Simulation summary

compound & space group & system & functional & remark & result \\
\hline
cubic CoSi₂ & #225 & vacancy-assisted Pt migration, starting pair Pt_Si–V_Si, lowest pair with Pt at Co's site, elemental or spontaneous-vacancy rich limits, no competing compounds & optB86b-vdW on r2SCAN geometries & the same calculation in r2SCAN missed its lab check; a structure wasn't relaxed in its final electronic state; an upper bound; diffusion in real samples may be far faster & activation energy for diffusion including vacancy formation in the cobalt-rich limit 2.51 eV; activation energy for diffusion including vacancy formation in the silicon-rich limit 3.18 eV \\
hexagonal AlN & #186 & cleavage on the (11-22) plane, wurtzite, interlocking corrugated cut (0.31 Å interlock), Al termination facing N termination & r2SCAN & not checked against measurements; may depend on the slab's thickness; this cut was chosen for its relaxed work, and a flat one may break fewer bonds & unrelaxed cleavage energy (total for both faces) 8.88 J/m^2; rigid separation energy per cut bond 2.91 eV \\
Rh(cyclo[C(CHCH3)CHCHCHCH]) adsorbed on Rh(100) & - & - & rev-vdW-DF2 & this method missed its lab check; an adsorbate's ring lies on the surface, and has nearly left its metal & E_form (ref. Rh(s), CH₄(g), H₂(g)) 5.22 eV \\
GaAs & - & Moᵢ, total magnetic moment 2 μB for q = +2 and 1 μB for q = +1 & HISS & such barriers missed their lab check, and real ones can be far lower & electron capture barrier from Marcus theory (initial charge state +2) 1.46 eV; Marcus barrier height for hole trapping at the defect with charge +1 0.20 eV \\
adsorbed WO₂ on tetragonal WSi₂(112) (Si termination, 12.9 O/nm² preadsorbed) & - & A = 1.24 nm² & RPBE//rev-vdW-DF2 & the same calculation in rev-vdW-DF2 missed its lab check on clean surfaces; the surface itself rearranges; the layer rearranges into a higher form than its reference, and a lower one may exist; may include a further rebuilding of the surface; the clean surface was searched harder than the layer & ΔE_ads relative to the clean surface (positive = weaker adsorption) 1.95 eV \\
Mg diffusion in Mo (bulk) & - & - & PBEsol & the same calculation in r2SCAN missed its lab check & activation energy for migration of the Mg–vacancy pair on Mo sites 1.31 eV \\
amorphous InGaZnO_x (In/Ga/Zn molar ratio 1/4/1) & - & O atom (neighbours Ga at 1.82 Å (which has 4 O), Ga at 1.87 Å (5 O), Zn at 1.94 Å (4 O)), no defects, quench #6 & r2SCAN ΔSCF & not checked against measurements; a learned potential made the glass & O 1s core-level binding energy shift relative to the O average in the defect-free film -0.25 eV \\
amorphous InGaZnO₄ with 6.9 OH/nm² & - & band of the Si-O stretch of O bonded to Ga and Si (one mode per cell) at the reacting site before the step O-H* + O-Si(SiCl3)Cl2* → (O)2Si(SiCl3)Cl* + HCl (earlier: Si2Cl6 binds at O-H and loses Cl as HCl; SiCl3 = trichlorosilyl), simulation cell of 1.2 nm² & rev-vdW-DF2 & one small patch, and a learned potential made the glass & mean bond distance of the stretching bonds 1.605 Å \\
otherwise H-covered Si(001)-(2×1) with SB steps (rebonded) & - & reaction Cl* + H* → HCl(g) (recombinative desorption) at two neighbouring rebonded atoms at a step's foot (Si-Cl and Si-H), surface supercell of 4.73 nm² & ωB97M-V//r2SCAN+rVV10 & not checked against measurements & reaction energy with products at infinite separation 3.53 eV \\
monoclinic HfO₂ & - & Liᵢ–Sr_Hf pair, total magnetic moment 0 μB for q = +1 and 1 μB for q = 0 & r2SCAN & one charge is never the lowest (negative U) & ΔQ (+1/0) 7.83 amu^½ Å; largest atomic displacement between the +1 and 0 charge states 1.51 Å \\
ScF₃(100) (6-fold coordinated site) & - & ligand transfer F* + SiCl4 → Cl* + SiFCl3, which hands Cl to a top Sc atom (originally bonded to 6 F), cell area 1.62 nm² & transition-state theory on rev-vdW-DF2//r2SCAN+rVV10 & r2SCAN+rVV10 missed its lab check on barriers; this method's largest rise lies between other states & base-10 logarithm of the forward rate per unoccupied site in s⁻¹, from the gas at 1 Torr, 150 °C 1.6; base-10 logarithm of the forward rate per unoccupied site in s⁻¹, from the gas at 1 Torr, 250 °C 1.4; base-10 logarithm of the forward rate per unoccupied site in s⁻¹, from the gas at 1 Torr, 350 °C 1.3; log10 of the kinetic constant in s⁻¹ for the adsorbed molecule passing over the barrier at 150 °C 7.6; log10 of the kinetic constant in s⁻¹ for the adsorbed molecule passing over the barrier at 250 °C 8.4; log10 of the kinetic constant in s⁻¹ for the adsorbed molecule passing over the barrier at 350 °C 8.9 \\
BN & F-43m & Pt on B's site & G₀W₀@r2SCAN + r2SCAN relaxation energies & spin-orbit coupling matters here, and is left out; less sure for a partly filled d or f shell; a charge may not be stable; an unsure finite-size correction; the host's gap may be too narrow; not converged with the cell's size; not checked against measurements & (3+/2+) triple donor level above the valence band 0.01 eV \\
α-cristobalite SiO2(101) with 4.9 single silanols per nm² & - & surface O atom (bonded to Si, and to Hf of the adsorbate; 0.3 Å below the adsorbate-free surface's top heavy atom) beside the adsorbed product of the step O-HfCl3* + AcOH → O-HfCl2(OAc)* + HCl (earlier: HfCl4 binds at O-H and loses Cl as HCl), coverage 0.61 per nm² & PBEsol ΔSCF on r2SCAN+rVV10 geometries & its lab check passed, but had no case like this; the product may have lower forms & O 1s binding energy (referenced to the vacuum level of the adsorbate-free surface, calibrated to one measured line) 537.12 eV; ΔE_B(O 1s) relative to the substrate line -0.82 eV \\
(111) face of germanium capped with chlorine atoms & - & reaction BH3(g) + Cl* → BH2* + HCl(g) (exchange with a surface group; the two bonds swap partners) at a surface Ge atom, surface supercell of 1.25 nm² & RPBE//r2SCAN+rVV10 & not checked against measurements & adsorption energy before reaction (negative if bound) 0.49 eV; ΔE_rxn from the separated reactants to the separated products 0.22 eV; E_rxn with the gaseous product still adsorbed, relative to the separated reactants 0.25 eV; energy needed to release the adsorbed product into the gas phase -0.03 eV \\
gaseous Rh(C5Me5) & - & name: (pentamethylcyclopentadienyl)rhodium & binary-encounter-Bethe (BEB) theory on G0W0 levels//ωB97X-D3(BJ) & not checked against measurements & electron-impact total ionization cross section (TICS) at 8 eV 1.03 Å²; electron-impact total ionization cross section (TICS) at 10 eV 2.98 Å²; electron-impact total ionization cross section (TICS) at 12 eV 5.05 Å²; electron-impact total ionization cross section (TICS) at 15 eV 9.17 Å²; electron-impact total ionization cross section (TICS) at 20 eV 17.1 Å²; electron-impact total ionization cross section (TICS) at 30 eV 27.8 Å² \\
CuAl2 & I4/mcm & interstitial F next to a vacancy of Al & r2SCAN & - & relaxation volume V_rel calculated with a supercell of 192 lattice sites 7.3 Å3; d_min(defect–Al) 1.83 Å; distance from the F defect atom to the center of the vacant site 2.04 Å \\